- AuBaNiP(100) surface (P4/nmm, tetragonal), 7.7 Å film: MVS work function Φ 3.27 eV
- CrNi₃Pt(010) surface (C2/m, monoclinic), 7.2 Å film: DFT-PBEsol work function Φ 5.03 eV
- Br₇Nb₃S (P3m1, trigonal), free-standing 2D crystal, 3 layers: rVV10 (remark: doubtful) work function Φ 6.01 eV
- MgPt₈(110) surface (I4/mmm, tetragonal), 17.6 Å film: DFT-PBEsol work function Φ 5.60 eV
- Y5GeTe4 (I4/m), (001) surface, 12.0 Å film: r2SCAN+rVV10 work function Φ 3.04 eV
- AgAl₂SiSr(100) surface (Imm2, orthorhombic), 4.2 Å film: r2SCAN+SOC work function Φ 3.44 eV
- Ti2Si (P63/mmc), (10-10) surface, 11.4 Å film: DFT (LDA) work function Φ 4.23 eV
- B₄ReU(010) surface (Cmmm, orthorhombic), 13.9 Å film: DFT-PBEsol work function Φ 3.19 eV
- As₂CoLaNi(100) surface (I4̄m2, tetragonal), 4.1 Å film: DFT-PBEsol work function Φ 4.50 eV
- Ni3Te2Se4 (C2/m), (010) surface, 7.3 Å film: DFT-PBEsol work function Φ 4.99 eV
- MoTa₇(100) surface (I4/mmm, tetragonal), 11.5 Å film: TM work function Φ 4.82 eV
- BaPtGe (P213), (001) surface, 10.1 Å film: DFT-r2SCAN work function Φ 2.88 eV